Simulation summary

According to PET-OMat-S (machine-learned potential), AlTeS [P2₁/c, No. 14] has a volume of 23.9 Å³ per atom. According to PBEsol, PbZn₅Se₆ [P3m1, No. 156] has a mean electron mass of 0.74 electron masses. At the HSE12s level, In₃Ag₂Co₂Sb₃ [P3m1, No. 156] (at 4 gigapascals) shows a volume of 20.3 Å³ per atom. According to MACE-MPA-0 (machine-learned potential), ordered MnS₀.₅Te₀.₅ [I4̄2d, No. 122] (remark: not the ground state) has a shear modulus (Hill average) of 15.02 GPa, a Young's modulus (Hill average) of 39.81 GPa, an elastic constant C11 of 50.18 GPa, an elastic constant C12 of 28.40 GPa, an elastic constant C13 of 32.35 GPa and an elastic constant C33 of 57.15 GPa. At the DD-PBE0 level, MgB₂GeO₆ [R3̄, No. 148] (at 2 gigapascals) shows a theoretical smallest direct gap of 8.243 eV and a median energy of the optical transitions of 15.90 eV. According to PET-OMAD-S (machine-learned potential), GaAlBSb₃ [Cm, No. 8] has a volume of 24.7 Å³ per atom. At the SCAN level, nickel germanide [C2/m, No. 12] shows a density of states within about 0.2 eV of the Fermi level of 0.371 states/eV per atom and a mean Fermi velocity of 5.986 10⁵ m/s. According to PBEsol, BeCd₃TeS₃ [Amm2, No. 38] (remark: doubtful) has a mean electronic relative permittivity of 6.833 and a long-wavelength refractive index (mean over directions) of 2.614.